DFT results

crystal  case  theory  remark  net Mo growth per cycle (200 °C) [atoms/nm²]
thermal ALD of Mo on Mo(110) with Mo(EtCp)2H2 in the first half-cycle and N2H4 in the second  doses: 10 Pa for 2 s then 100 Pa for 10 s, with 5 s purges  a mean-field microkinetic model on optB88-vdW//rev-vdW-DF2 (worse than guessing on published processes)  this model missed its lab check; the precursor already loosens a ligand as it lands; the model has no sink for the precursor's carbon, so any that stays limits growth; saturation is unsure, as dense layers rebuild the surface; no growth of Mo, with solid MoN favoured; that may be false, as this functional puts deposition too far uphill  0.00